DFT results

[HSE06] Ba₂SrMnReO₈ (R3m): largest on-site spin moment = 1.644 μ_B